Computed values

r2SCAN+rVV10 predicts that the reaction SnH2* → Sn* + H2(g) (elimination from an adsorbed fragment; the group's H leaves with one of its own H atoms) bridging neighbouring atoms of two dimers in one row (Si and Si) on otherwise H-passivated Si(001)-(2 × 1) surface (2.36 nm² cell) has a change in the cell's outward dipole (at the transition state, from the surface before the step) of 0.01 e Å, a Hirshfeld charge of the reacting Sn atom (at the transition state) of 0.14 e and a change in the cell's outward dipole (after the step, with any gaseous product gone, from the surface before the step) of 0.02 e Å.
r2SCAN+rVV10 predicts that the etch step (*O)GeF3 + HF(g) → *OH + GeF4(g) (HF breaking the last Ge-O back bond; once the site has reacted with 2 HF; Ge in place of the reacting Si atom; the site also has a dative bond to *OH) on low-cristobalite SiO2(101) carrying 4.9 single silanol (≡Si–OH) sites per nm² (1.63 nm² cell) (remark: the reference surface relaxed to a lower form; the saddle covers only part of the step) has a change in the cell's outward dipole (at the transition state, from the surface before the step) of -0.22 e Å.